AlBAs2 (space group I-42d)
functional: r2SCAN
bulk modulus B_0: 101 GPa